We ran rev-vdW-DF2 on Mo(cyclo[C(CHCH3)CHCHCHCHCH])(PhEt) adsorbed on Mo(110) precovered with 9.1 O per nm² (1.75 nm² cell, PhEt: ethylbenzene) and found that its d_Mo–H of the adsorbed species is 1.92 Å.